Calculated properties

Crystal  Space group  Functional  Mixing energy relative to HfZrSi2O8 and TiZrSi2O8 in the I-4 structure [meV atom⁻¹]
monoclinic HfTiZr2Si4O16  C2, monoclinic  r2SCAN meta-GGA  3.475